- an N dangling bond (backed by two Si) near the interface of Si3N4 on the polar faces of GaN, 2.4 Å into the amorphous Si3N4 from interface 2, the N face, (000-1), of GaN against Si3N4, total charge +1, reaction: N-H + H on an anion → bare N + H2: HSE06 hybrid DFT (remark: one path at one site in one model; the atom ends bonded to another, not bare; not checked against measurements) final-state energy E<sub>FS</sub> measured from the separated neutral dangling bond, gas-phase H<sub>2</sub> and hole at the top of the GaN valence band -1.47 eV